We ran r2SCAN+rVV10 with HSE06 band edges on the I4/mcm Zr$_2$Ni(110)/C2/m Ga$_4$GeO$_8$(20$\bar{1}$) interface (remark: this method failed a lab check: a barrier's change between two metals on one substrate) and found that its n-type Schottky barrier height is 0.49 eV and its p-type Schottky barrier height is 3.76 eV.
When a P6$_3$/mmc Ti(0001)/F$\bar{4}$3m CdSe(110) stack is calculated with r2SCAN+rVV10 (remark: this method failed a lab check: work of separation), the separation work is 2.34 J m-2.
When an AuGa/AlGaN$_2$(10$\bar{1}$0) Schottky junction is calculated with r2SCAN, the interfacial energy is 1.26 J m-2.
When a Fddd Sc$_2$S$_3$(001)/Fd$\bar{3}$m ZnAl$_2$S$_4$(110) stack is calculated with r2SCAN+rVV10, the separation work is 0.83 J m-2, the shortest nearest-neighbor distance across the interface is 2.39 Å and the interface dipole is -0.74 eV.
When a P6$_3$/mmc Ho(0001)/Fm$\bar{3}$m SrSe(100) stack is calculated with r2SCAN+rVV10 (remark: this method failed a lab check: work of separation), the separation work is 0.87 J m-2.
We ran r2SCAN+rVV10 on I4/mmm Ca2ZnN2(001) on Pbcn BiVO4(010) and found that its separation work is 1.09 J m-2, its shortest nearest-neighbor distance across the interface is 2.35 Å and its interface dipole is -2.68 eV.
We ran r2SCAN with hybrid band edges on amorphous Hf0.6Be0.4O1.6 on 4H-SiC (remark: a learned potential made the glass) and found that its valence band offset (VBO, barrier for holes) is 2.216 eV.
We ran r2SCAN+rVV10 on a Pm$\bar{3}$m YMg(100)/Ibam Na$_3$AgO$_2$(001) stack (remark: this method failed a lab check: work of separation) and found that its separation work is 2.31 J m-2.
When NiAl(110)/BaO-ended cubic perovskite-type BaTiO$_3$(001) is calculated with r2SCAN+rVV10 with HSE06 band edges (remark: the interface didn't stay intact), the n-type Schottky barrier height is 0.58 eV.
We ran r2SCAN+rVV10 with HSE06 band edges on the P4/mbm Hf$_3$Ge$_2$(110)/Cm AlGa$_3$N$_4$(010) [wurtzite (11-20)] interface (remark: this method failed a lab check: a barrier's change between two metals on one substrate) and found that its n-type Schottky barrier height is 1.39 eV and its p-type Schottky barrier height is 2.34 eV.
We ran r2SCAN+rVV10 on a Ccce AuSn$_4$(010)/P2$_1$/c ZrO$_2$(11$\bar{1}$) stack (remark: this method failed a lab check: work of separation) and found that its separation work is 0.57 J m-2.
We ran r2SCAN+rVV10 on P63/mmc Li3P(10-11) on P21/c HfO2(10-1) and found that its separation work is 1.88 J m-2, its shortest nearest-neighbor distance across the interface is 1.80 Å and its interface dipole is -1.09 eV.